Computed values

| compound | symmetry | case | theory | result |
|---|---|---|---|---|
| Cs<sub>2</sub>Cu<sub>2</sub>ZrTe<sub>4</sub> | P1 | - | PET-OMAD-S (machine-learned potential) | transverse wave speed c<sub>T</sub> in a polycrystalline solid 1.200 km s⁻¹; Θ<sub>D</sub> (elastic) 123.6 K |
| Sc<sub>3</sub>TiN<sub>4</sub> | P2/c | using the Sc<sub>3</sub>CrN<sub>4</sub> cell parameters | PBEsol+DMFT | largest long-lived d-shell local moment in the paramagnetic state 0.063 Bohr magnetons; largest unscreened (instantaneous) d-shell local moment 1.345 Bohr magnetons; quasiparticle mass renormalisation 1.071 |
| Nb<sub>2</sub>IrAl<sub>5</sub> | C2/m | - | hybrid DFT (HSE06) | electronic density of states near the Fermi level (within about 0.2 eV) 0.434 states/eV per atom; polycrystalline shear modulus in the Voigt-Reuss-Hill approximation 50.03 GPa; VRH-averaged elastic modulus E 135.6 GPa; Poisson's ratio from the Hill-averaged bulk and shear moduli 0.355; speed of sound (longitudinal, polycrystalline) 5.739 km s⁻¹; transverse wave speed c<sub>T</sub> in a polycrystalline solid 2.722 km s⁻¹ |
| CoPt5 | C2/m | at 16 GPa | DFT-LDA | magnetization M 0.49 μB/atom |